Computed values

At the r2SCAN level, an O atom (bonded to 3 Ga; 2.41 Å from the defect) at an O vacancy holding one H (charge -1; as H on metal; the missing O was bonded to 3 Ga; nearest metals Ga at 1.6 Å, Ga at 1.8 Å, Ga at 2.1 Å, Ga at 3.4 Å and Ga at 3.4 Å) in amorphous Ga-Zn oxide (Ga:Zn = 5:1) (remark: such values missed their lab check; a learned potential made the glass; metals trap two of the electrons, and in HSE06 such forms are almost never as stable as charge +1) shows a quadrupole coupling C_Q of ¹⁷O of 4.19 MHz and a field-gradient asymmetry η of 0.63.
According to r2SCAN + T-matrix and Boltzmann transport, lead substituting for silicon (Pb(Si)) in zinc-blende Ge0.5Si0.5 (ordered model, neutral, 1e20 defects/cm³) (remark: this method missed its lab check; the real, disordered material conducts heat much less well) has a mean phonon-defect scattering rate from the force-constant change alone (0.5 THz) of 0.0025 ns⁻¹, a mean phonon-defect scattering rate from the force-constant change alone (1 THz) of 0.042 ns⁻¹, a mean phonon-defect scattering rate from the force-constant change alone (1.5 THz) of 0.28 ns⁻¹, a mean phonon-defect scattering rate from the force-constant change alone (2 THz) of 2.1 ns⁻¹, a mean phonon-defect scattering rate from the force-constant change alone (3 THz) of 62 ns⁻¹ and a mean phonon-defect scattering rate from the force-constant change alone (4 THz) of 29 ns⁻¹.
According to RPBE//r2SCAN+rVV10, the reaction SiMe3* → SiMe2* + Me* (further dissociation; following SiMe3(NMe2) → SiMe3* + NMe2*; the grafted Si is bonded to three Ru of the surface) on pristine Ru(0001) surface (1.01 nm² cell) (remark: not checked against measurements) has a reaction energy of -0.06 eV and a reaction energy (to the product, at the best site found) of -0.12 eV.
At the HSE06-D3//r2SCAN+rVV10 level, SnCl4 adsorbate on a hydroxylated TiO2(001) anatase surface with a terminal OH coverage of 4.7 per nm² (coverage 0.78 per nm², intact) (remark: not checked against measurements; the real surface's reconstruction is left out) shows an adsorption energy (negative if bound) of -0.96 eV.
At the HSE06 level, the carbon–hydrogen complex (C(i)–H(i)) in Si (in its lowest form at each charge) shows a transition level above the valence band top at a hydrostatic volume change of -1.5% (0/-1) of 1.021 eV, a transition level above the valence band top at a hydrostatic volume change of +1.5% (0/-1) of 1.079 eV, a transition level above the valence band top at -2% biaxial strain in the (001) plane in the most favourable orientation (0/-1) of 0.880 eV, a transition level above the valence band top at -1% strain under uniaxial stress along [110] in the most favourable orientation (0/-1) of 0.964 eV and a transition level above the valence band top at +1% strain under uniaxial stress along [110] in the most favourable orientation (0/-1) of 1.012 eV.
According to ωB97M-V//ωB97X-D3(BJ), the gas-phase dissociative ionization e⁻ + InMe2(NEt2) → InMe2 + NEt2⁺ (rearranged) + 2 e⁻ (remark: not checked against measurements) has a thermochemical threshold energy at 0 K of 7.75 eV.
At the PBEsol on r2SCAN geometries level, interstitial H (2.7 Å into the electrode from the electrode's outer plane; nearest its centre are H at 0.0 Å, N at 1.0 Å and Ti at 1.9 Å) in a stack of monoclinic HfO2(010) between TiN(001) electrodes with 3.7 more O per nm² (remark: atoms' shifts narrowly missed their lab check; one small model of the interface) shows an initial-state N 1s binding-energy shift caused by the defect (one atom 1.0 Å from the defect's centre) of 0.26 eV, an initial-state Ti 2p binding-energy shift caused by the defect (mean over 2 atoms 1.9 Å from the defect's centre) of -0.18 eV, an initial-state Ti 2p binding-energy shift caused by the defect (one atom 2.0 Å from the defect's centre) of -0.20 eV, an initial-state N 1s binding-energy shift caused by the defect (one atom 2.2 Å from the defect's centre) of 0.00 eV, an initial-state N 1s binding-energy shift caused by the defect (mean over 2 atoms 2.3 Å from the defect's centre) of 0.03 eV and an initial-state Ti 2p binding-energy shift caused by the defect (one atom 2.6 Å from the defect's centre) of 0.10 eV.
At the RPBE level, Sn segregant at the N-terminated Cu(111)/WC-type TaN(0001) coincidence interface (one solute atom per 0.66 nm², matched at 4:3 surface cells, rotated by 30°, TaN strained by -0.6% and -0.6%) (remark: the same calculation in r2SCAN missed its lab check; an idealized interface, with no sites tried inside the TaN; the fracture surfaces are metastable) shows a Rice-Wang change in the work of separation per solute atom (negative if embrittling) (solute on the Cu fracture surface) of -1.15 eV.
At the ωB97M-V//ωB97X-D3(BJ) level, gaseous Ta(NEtMe)2 (name: bis(ethylmethylamido)tantalum) shows an electronic energy of the quartet relative to the doublet of 0.37 eV.
According to PBEsol on r2SCAN+rVV10 geometries, a free-standing (001) film of 6 cation layers cut from β (C2/m) Ga2O3 (indexed on a 12.2 × 3.0 × 5.8 Å cell, 2×1 cell, with 1 H2O taken up on each face per 37 Å² cell) (remark: not checked against measurements) has an energy relative to the bulk β (C2/m) phase and free H2O at 0 K of 97.3 meV per cation.
According to optB88-vdW//rev-vdW-DF2, the elementary step CCHCHCHC* → CHCHCHC* + C* on Mo3Si(110) with Si termination (remark: not checked against measurements) has a reaction energy (each species adsorbed separately) of 0.79 eV.
According to rev-vdW-DF2, substitutional N at a site 5.4 Å below the Cu(100) surface (N relaxes off the site) (remark: this method missed its lab check on pure metals) has a substitution energy (N taken from gaseous NH3 minus 3/2 H2, Cu returned to solid Cu) of 3.47 eV.
At the r2SCAN level, polar orthorhombic (Pca21) Hf0.5Zr0.5O2 with Sb on 6.25% of the cation sites and compensating vacancies on 1.56% of the O sites (stress-free, one quasi-random Hf15Zr15Sb2O63 cell) shows a mean static permittivity (at fixed strain) of 24.9, a static permittivity along the long axis a (at fixed strain) of 22.4, a static permittivity along b (at fixed strain) of 26.4 and a static permittivity along the polar axis c (at fixed strain) of 25.8.
According to r2SCAN, ZnO [P63mc] (wurtzite structure, in shear on (0001) along [1-100], other stresses relaxed) has a true shear stress (at 21% shear strain) of 6.75 GPa, a true shear stress (at 24.5% shear strain) of 7.44 GPa, a true shear stress (at 28% shear strain) of 7.92 GPa, a true shear stress (at 31.5% shear strain) of 8.28 GPa, a true shear stress (at 35% shear strain) of 8.15 GPa and a true shear stress (at 38.5% shear strain) of 7.37 GPa.
According to rev-vdW-DF2, the reaction SiH3Br* → SiH3* + Br* on Si-terminated C54-TiSi2(111) precovered with 17.6 Si per nm² (1.36 nm² cell) (remark: this method missed its lab check on clean surfaces' barriers; the layer has a lower arrangement that the search missed; the surface itself rearranges; counts from the reactant's rearranged layer; the search may have missed a lower arrangement of the layer) has an energy of the transition state relative to the gas-phase reactant of -0.14 eV.
According to PBEsol, a cluster of 4 copper atoms on an octahedrally coordinated (1T) PtSe2 monolayer (lowest form found, unreacted with the surface) (remark: the same calculation in r2SCAN+rVV10 missed its lab check; rests on an intact structure that is metastable against reacting with the surface) has an energy to detach one atom as an isolated adatom of 0.82 eV.
According to optB86b-vdW on r2SCAN geometries, ruthenium diffusion by exchange with a vacancy in WC [P-6m2, hexagonal] (on C's site, paired with a vacancy of C) (remark: not checked against measurements; an upper bound; activation energies built on it missed their lab check) has a migration barrier (within the (001) plane) of 3.60 eV, a upper bound on the migration barrier (in all three dimensions) of 5.01 eV and a top of the highest hop in which the guest moves (above the lowest guest-vacancy pair) of 1.80 eV.
According to LDA, layered hexagonal (held flat) Al0.75Sc0.25N with Y on 16.7% of the cation sites (clamped to the wurtzite phase's (0001) plane at -1% biaxial strain, one quasi-random Al28Sc12Y8N48 cell) (remark: not checked against measurements) has a lattice constant a of 3.301 Å and a lattice constant c of 4.556 Å.
At the rev-vdW-DF2 level, *CH3N(CH3)CHCN(CH3)CH3 → *CH3N(CH2)CHCN(CH3)CH3 + *H over Co(0001) (remark: this method missed its lab check) shows an activation barrier from the adsorbed reactant of 0.88 eV.
According to PBEsol ΔSCF on r2SCAN+rVV10 geometries, a C atom (bonded to 3 H and C; one of 2 alike) of intact adsorbed AlMe2(OiPr) on bare Mo(110) surface (coverage 0.89 per nm²) (remark: its lab check passed, but had no case like this; at best metastable, as a reacted form is lower) has a core-level C 1s binding energy (from the Fermi level, calibrated to one measured line) of 284.86 eV.
According to PBEsol + Landauer transport, the Σ33 (441)[1-10] symmetric tilt grain boundary in CsCl-type RhAl (remark: the same calculation in r2SCAN missed its lab check on pure metals' clean boundaries) has a specific resistance of 3.47 fΩ m², a mean electron reflection probability of 59.6 % and a Landauer conductance per area of 0.1719 ×10¹⁵ S/m².
According to ωB97M-V//ωB97X-D3(BJ), the gas-phase dissociative electron attachment e⁻ + InMeI2 → InMeI + I⁻ (remark: not checked against measurements) has a thermochemical threshold energy at 0 K of -0.14 eV.
At the HSE06 on r2SCAN geometries level, an O atom (bonded to 1 In and 2 Ga; 3.80 Å from the defect) at an O vacancy holding one H (charge -1; as H on metal; the missing O was bonded to 2 Ga and 2 Zn; nearest metals Ga at 1.8 Å, Zn at 2.5 Å, Ga at 2.9 Å, In at 3.3 Å and Zn at 3.5 Å) in low-density amorphous InGaZnO4 (5.24 g/cm³) (remark: such values missed their lab check; a learned potential made the glass; it may ionize in a larger cell; metals trap two of the electrons, and in HSE06 such forms are almost never as stable as charge +1; includes a lasting rearrangement of the glass) shows a quadrupole coupling C_Q of ¹⁷O of 5.50 MHz.
At the RPBE + Boltzmann transport with electron-phonon scattering level, L12 ZrPt3 [Pm-3m, cubic] (remark: the same calculation in r2SCAN missed its lab check) shows a phonon-limited resistivity at 295 K of 12.2 μΩ cm and an electron mean free path at 295 K, as ρλ over the phonon-limited resistivity of 49.9 nm.
At the r2SCAN level, an O atom (bonded to 1 In, 1 Ga and 1 Zn; to 1 In, 1 Ga and 2 Zn without the defect; 3.54 Å from the defect) at an O vacancy (charge 0; the missing O was bonded to 4 Zn; nearest metals Zn at 1.6 Å, Zn at 1.7 Å, Zn at 1.8 Å, Zn at 1.9 Å and Zn at 2.7 Å) in amorphous phase of In-Ga-Zn-O with 1:3:6 cation stoichiometry (remark: not checked against measurements; a learned potential made the glass; with the core hole its sign may differ) shows an initial-state O 1s binding-energy shift (relative to its element's mean in the defect-free film) of -0.15 eV and an initial-state O 1s binding-energy shift (relative to the same atom without the defect) of -0.08 eV.
At the PBE0-D3(BJ)//ωB97X-D3(BJ) level, the reactant complex of the gas-phase reaction Si(OCH3)3(CH2CH2CH3) + cyclo[NHSiH2NHSiH2] → Si(OCH3)2(CH2CH2CH3)(cyclo[NSiH2NHSiH2]) + CH3OH (singlet; second reactant: a molecular model of a silazane ring of two Si; surface modeled: silicon nitride) (remark: not checked against measurements; a structure keeps a stray imaginary mode) shows an enthalpy at 298 K relative to the separated reactants of -29.8 kJ/mol.
According to PBEsol, SrIn4 [C2/m, monoclinic] (r2SCAN structure, axes b < c < a) has a product ρλ of resistivity and mean free path (constant mean free path, from the conductivity's mean over directions) of 22.5 ×10⁻¹⁶ Ω m².
At the scalar-relativistic MP2 level, an isolated pair of neutral Mg and Ar atoms (lowest electronic state found, classical scattering by the repulsive part of the potential, by centre-of-mass energy) (remark: not checked against measurements) shows a momentum-transfer cross section (at 100 eV) of 3.12 Å², a momentum-transfer cross section (at 300 eV) of 1.56 Å², a momentum-transfer cross section (at 1000 eV) of 0.706 Å² and a momentum-transfer cross section (at 3000 eV) of 0.287 Å².
According to r2SCAN, arsenic substituting for sulfur (As(S)) in zinc-blende CdS [F-43m, cubic] (remark: the spin is unsure) has a unpaired electrons (charge +3) of 0.0, a unpaired electrons (charge +2) of 1, a unpaired electrons (charge 0) of 1, a unpaired electrons (charge -1) of 0.0 and a local moment on the As atom (charge +2, in its PAW sphere) of 0.27 μB.
At the PBEsol level, Mg-doped wurtzite ZnO with Mg on 33.3% of cation sites ((0001) film at -3% biaxial strain, one quasi-random Zn32Mg16O48 cell, single domain) (remark: not checked against measurements) shows an elastic constant C11 of 206 GPa, an elastic constant C12 of 128 GPa, an elastic constant C13 of 112 GPa, an elastic constant C33 of 255 GPa and an elastic constant C44 of 32 GPa.
According to DD-RSH-CAM, an interstitial boron atom (B(i)) in As2Se3 [C2/m, monoclinic] has a distance from the B atom to its nearest neighbour, As (charge +3) of 2.03 Å, a distance from the B atom to its nearest neighbour, Se (charge +1) of 2.04 Å and a distance from the B atom to its nearest neighbour, Se (charge -3) of 2.05 Å.
At the r2SCAN level, an O atom (bonded to 2 In and 2 Zn; 3.30 Å from the defect) at interstitial H (charge -1; as H on metal; nearest metals Zn at 1.6 Å, In at 1.9 Å, Zn at 2.7 Å, Zn at 2.8 Å and Zn at 2.8 Å) in In-Zn-O in the amorphous phase (In:Zn at. ratio 1:2) (remark: not checked against measurements; a learned potential made the glass; the structure isn't a minimum in HSE06; usually not the lowest form at this charge; without the cell's charged background, about 0.2 eV higher per unit of positive charge; with the core hole its sign may differ) shows an initial-state O 1s binding-energy shift (relative to its element's mean in the defect-free film) of -0.08 eV and an initial-state O 1s binding-energy shift (relative to the same atom without the defect) of -0.19 eV.